Calculations on an In atom (bonded to 5 O at 2.05 to 2.24 Å) in InGaZnO₄ in the amorphous phase (pristine, quenched model 1) with HSE06 on r2SCAN geometries (remark: such values missed their lab check, which had only other elements; a learned potential made the glass) yield a quadrupole coupling C_Q of ¹¹⁵In of 269 MHz.